| formula | symmetry | functional | result |
|---|---|---|---|
| Sr-Al compound Sr3Al5 | P6_3/mmc | r²SCAN | nearest neighbours (Al–Al) 2.72 Å; nearest neighbours (Sr–Al) 3.34 Å |
| V4C2AsS | P-6m2 | r²SCAN | width of hyperbolic range 0.00 eV; mean interband ε2 from 800 to 2500 nm 53 |
| K3TbCl6 (potassium terbium chloride) | P2_1/c | r2SCAN+rVV10 | electron mass (along b) 9.6 m_e; electron mass (at 11° from c) 14 m_e; electron mass (at 11° from the normal to the bc plane) 26 m_e |
| Na2MnV2Se6 (sodium manganese vanadium selenide) | C2/m | r²SCAN | magnetisation 0.33 T; spin polarisation at Fermi level 100 % |
| Heusler Ru2FeSi | - | r²SCAN | shear modulus 137 GPa; Young's modulus 352 GPa; Poisson ratio 0.28; density 9.38 g/cm³; hydrostatic bulk modulus 270 GPa; universal anisotropy index 0.01 |
| Bi2TeSCl2 | P3m1 | r2SCAN shifted to the HSE06 gap with spin–orbit coupling | calculated onset above band gap 0.00 eV; onset of direct absorption at 10 per μm 1.75 eV; direct absorption at 589 nm 14 per μm; efficiency of an ideal solar cell 0.5 μm thick by direct absorption 20.6 % |
| MnAu3Zn | P21/m | r²SCAN | electrons per atom (filled shells, Mn 3d) 5.5; band centre from the Fermi level (filled shells, Mn 3d) -3.48 eV; electrons per atom (filled shells, Au 5d) 9.7; band centre from the Fermi level (filled shells, Au 5d) -4.91 eV; electrons per atom (filled shells, Zn 3d) 10; band centre from the Fermi level (filled shells, Zn 3d) -7.71 eV |
| YGeTe4 | Cmc2_1 | r2SCAN+rVV10 | mean Bader charge (Y) 1.76 e; mean Bader charge (Ge) 0.22 e; mean Bader charge (Te) -0.49 e |